Computed values

Al₁₂Si(001) slab (Im3̄), 11.4 Å thick film by HISS → work function 4.08 eV